First-principles data

Calculations on S on C's site at the 90° Shockley partial in C (space group Fd-3m) (Burgers vector 1/6⟨112⟩, line along ⟨110⟩, glide plane (111), core structure: glide set, with the double-period reconstruction, one defect per 10.1 Å of line) with r2SCAN meta-GGA yield a nearest-neighbour distance of S in the bulk, charge state +1 of 1.68 angstrom, a net charge on the sulfur atom from Löwdin population analysis, for the bulk defect with total charge +1 of 1.29 e and a Hirshfeld magnetic moment of S in the bulk in charge state +1 of 0.34 μ_B. Calculations on substitutional S (Ta site) at the mixed-character 1/2⟨111⟩ dislocation with 71° between line and Burgers vector in elemental tantalum (space group No. 229) (Burgers vector 1/2⟨111⟩, line along ⟨111⟩, glide plane (110), one defect per 8.5 Å of line) with GGA-PBEsol yield a S nearest-neighbour distance in bulk of 2.52 angstrom and a Löwdin partial charge of S in bulk material of -0.01 e.